DFT results

clean ruthenium (0001) surface, dicarbonyl(methylcyclopentadienyl)(nitrosyl)molybdenum adsorbed, 1.01 nm² supercell, gas pressure 10 Pa by transition-state theory on optB88-vdW//r2SCAN+rVV10 (remark: not checked against measurements) -> log10 of the equilibrium fractional coverage by the intact molecule, ignoring reactions (250 °C) 0.0
reaction MoO2ClI(g) + e⁻ → MoO2Cl⁺(g) + I⁻(g) + e⁻ by ωB97M-V//ωB97X-D3(BJ) (remark: not checked against measurements) -> thermochemical threshold energy at 0 K 9.15 eV